When Ba2LaO6Ta (R-3) (+1.6% strain applied along the [1-100] axis) is calculated with HSE06 (remark: doubtful: the cells may differ in a second way, such as a distortion that only some of them made, so their differences needn't come from the stated change), the lowest q = 0 optical phonon frequency ν_opt (minus sign if imaginary) is 65.57 cm-1.